Calculated properties

compound	space group	functional	result
SrLaRu4As4	P4/mmm	r²SCAN	mass density 7.92 g/cc; decomposition energy ΔEd (compound minus competing phases) 8 meV per atom; cohesive energy of the solid 5.05 eV per atom; Fermi-level density of states 0.56 per eV per atom
TlAsSe2	R-3m, #166	HSE06	computed smallest direct band-gap energy Eg,dir 0.50 eV
PbCuO2Br	Cmmm, #65	r2SCANh	E_form -0.87 eV per atom
Ba2MnSbO6	Fm-3m, #225	PBE	mass density 6.69 g/cc; decomposition energy ΔEd (compound minus competing phases) 70 meV per atom; cohesive energy of the solid 5.03 eV per atom; Fermi-level density of states 0.09 per eV per atom
Na5Fe4O8	P1	r²SCAN	cell volume per atom 13.2 Å^3/atom
La3FeO6	Cmc21	r2SCAN+U	E_form -3.30 eV per atom
CaLaAl2	Ama2, #40	r²SCAN	mass density 3.69 g/cc; decomposition energy ΔEd (compound minus competing phases) 61 meV per atom; cohesive energy of the solid 3.64 eV per atom; Fermi-level density of states 0.74 per eV per atom
K2TiBr6	P21/c, #14	PBE	mass density 3.22 g/cc; decomposition energy ΔEd (compound minus competing phases) 0 meV per atom; cohesive energy of the solid 3.18 eV per atom